{"compound": "NaCu4P3", "space_group": "#166", "method": "MACE-MPA-0 (machine-learned potential)", "shear modulus (Hill average) [GPa]": 27.88, "Young's modulus (Hill average) [GPa]": 73.35, "elastic constant C11 [GPa]": 119.0, "elastic constant C12 [GPa]": 60.07, "elastic constant C13 [GPa]": 38.48, "elastic constant C33 [GPa]": 93.94}
{"compound": "Pt10InSn", "space_group": "#12", "method": "PET-MAD-S 1.6 (machine-learned potential)", "shear modulus (Hill average) [GPa]": 43.18, "Young's modulus (Hill average) [GPa]": 120.6, "highest zone-centre vibration of the computed cell [cm⁻¹]": 179.1, "energy of mixing from Pt5In and Pt5Sn in the C2/m structure [meV/atom]": 0.965, "Poisson's ratio (Hill average)": 0.397, "longitudinal speed of sound in a polycrystal [km/s]": 3.653}